Calculated properties

Crystal & Case & Theory & Remark & Surface-modification-induced change in vacuum level relative to the electrostatic potential at the slab center [eV] \\
\hline
3/4-ML F-covered GaN(0001) (ML = one F per top Ga) after uptake of 1.9 HF per nm² & surface unit cell of 1.05 nm² & HSE06//r2SCAN+rVV10 & a rebuilt layer, which a real surface needn't reach; the polar slab has an unscreened field & -0.74 \\
initially clean monoclinic WO3(001) with 2.8 HF per nm² adsorbed & surface unit cell of 1.08 nm² & RPBE//r2SCAN+rVV10 & - & 0.12 \\
hydroxylated monoclinic ZrO2(001) surface bearing 7.5 bridging OH/nm², after 1.9 OH/nm² were substituted by F & surface unit cell of 1.07 nm² & r2SCAN+rVV10 & - & 0.30 \\